DFT results

MoSi2 (I4/mmm) (C11b phase, tensile loading in the [001] direction with the other stresses relaxed, hydrostatic pressure fixed at 4 GPa, stress and strain measured from the hydrostatically loaded state) was studied in DFT-r2SCAN (remark: past the first instability in r2SCAN), where its distance between the Mo-Si neighbours that the load stretches most (at 12.5% tensile strain) equals 2.979 Å, its distance between the Mo-Si neighbours that the load stretches most (at 15% tensile strain) equals 3.062 Å, its distance between the Mo-Si neighbours that the load stretches most (at 17.5% tensile strain) equals 3.150 Å, its distance between the Mo-Si neighbours that the load stretches most (at 20% tensile strain) equals 3.240 Å and its distance between the Mo-Si neighbours that the load stretches most (at 22.5% tensile strain) equals 3.335 Å.